Simulation summary

Al₂Mg [P3̄m1], point defect V_Mg×, Al-rich environment, 27 atoms per supercell; MACE-MPA-0 (machine-learned potential); formation enthalpy: 0.71 eV
(100) Co₂Si₂TaTi surface [Pmn2₁], film thickness 7.3 Å; PBE (remark: doubtful: it includes the strain energy of another functional's geometry); surface energy σ: 2.82 J/m2
CuAu-ordered AlAs₂Ga [P4̄m2]; SevenNet-l3i5 (machine-learned potential); mean atomic volume: 23.8 Å³ per atom
(010) AgAsBrGa surface [Cc], film thickness 8.3 Å; PBEsol; surface energy σ: 0.20 J/m2